First-principles data

elementary step *CH3OH → *CH3O + *H on the Ni/Si-terminated (010) facet of NiSi in the cell setting with b < a < c; optB88-vdW//rev-vdW-DF2 (remark: the same calculation in rev-vdW-DF2 missed its lab check); activation barrier from the adsorbed reactant 0.15 eV; energy of the transition state relative to the gas-phase reactant -0.71 eV
O at the Σ5 (210)[001] symmetric tilt grain boundary of Ir (fcc), interstitial solute, 3.03×10¹⁴ atoms/cm²; LAK + Landauer transport (remark: the same calculation in r2SCAN missed its lab check on pure metals' clean boundaries; the solute changed the boundary's structure); specific resistance added to the clean boundary's 0.227 fΩ m²; specific resistance 0.714 fΩ m²; mean electron reflection probability 59.0 %; Landauer conductance per area 0.8266 ×10¹⁵ S/m²
gas-phase dissociative electron attachment e⁻ + n-C3F7OCF=CF2 → n-C3F7⁻ + CF2CFO, parent molecule: perfluoro(propyl vinyl ether); B2GP-PLYP-D3(BJ)//ωB97X-D3(BJ) (remark: not checked against measurements); thermochemical threshold energy at 0 K 0.14 eV
TiCpCl adsorbed on Al-terminated γ-TiAl(110); rev-vdW-DF2; net Bader charge on the adsorbate -0.25 e; work function change on adsorption (one adsorbate per 1.37 nm²) -0.29 eV; highest harmonic wavenumber of the adsorbate 3153 cm-1
amorphous In-Zn-O with In:Zn = 1:2, O atom (bonded to 2 In and 2 Zn; 3.66 Å from the defect) at interstitial H (charge +1; as a hydroxyl; nearest metals Zn at 2.5 Å, Zn at 2.5 Å, In at 2.7 Å, In at 2.9 Å and Zn at 3.1 Å); r2SCAN meta-GGA (remark: not checked against measurements; a learned potential made the glass; includes a lasting rearrangement of the glass; without the cell's charged background, about 0.2 eV higher per unit of positive charge; with the core hole its sign may differ); initial-state O 1s binding-energy shift (relative to its element's mean in the defect-free film) 0.20 eV; initial-state O 1s binding-energy shift (relative to the same atom without the defect) -0.03 eV
wurtzite AlN with Mg on 4.17% of the cation sites and Sn on 4.17% of the cation sites, stress-free, one quasi-random Al44Mg2Sn2N48 cell; DFT (PBEsol) (remark: not checked against measurements); lattice constant a 3.138 Å; lattice constant c 5.021 Å
reaction CuCl* + Al* → AlCl* + Cu* on Al-terminated θ-CuAl2(001) precovered with 15.7 Al per nm², 1.46 nm² of surface per periodic cell; harmonic transition-state theory on RPBE//rev-vdW-DF2 (remark: the surface itself rearranges; an adsorbed state may be short-lived; the barrier may be too low, as DFT didn't follow the whole path; only an estimate, as no saddle converged); log10 of the backward rate constant in s⁻¹ (300 °C, per site at unit coverages) 5.0
near-interface oxygen vacancy in a-HfO2/a-InGaZnO4, 0.0 Å into the amorphous HfO2 from interface 1, total charge +2, reaction: H in the O vacancy + H on a nearby anion → the vacancy + H2; HISS (remark: one path at one site in one model; may include a change elsewhere in the stack; not checked against measurements); forward barrier 1.69 eV